{"compound": "4H-SiC(11-20), clean before adsorbing 29.8 H nm⁻²", "system": "1.07 nm² slab cell", "method": "r2SCAN+rVV10", "remark": "a rebuilt layer, which a real surface needn't reach; from a provisional projection", "avg. ICOHP (Si–C back bonds, intact), before modification, surface Si binding 1 added H [eV]": -8.06, "ICOHP_avg,after of retained Si–C back bonds for surface Si coordinated by 1 added H [eV]": -7.12}